Computed values

Li4Mn3Ti5O16 (Pm) | r²SCAN+U | B0: 123 GPa
LiNbO3-type magnesium metastannate | r²SCAN, under hydrostatic pressure | bulk modulus B under hydrostatic conditions: 175 GPa
ordered Mg0.75Zn0.25Te (I-42m) | DD-r²SCANH with spin-orbit coupling | DD-r2SCANH minimum direct gap minus fundamental gap: 0.00 eV
Cl6Cs4Mg (R-3c) | r²SCAN | B0: 15 GPa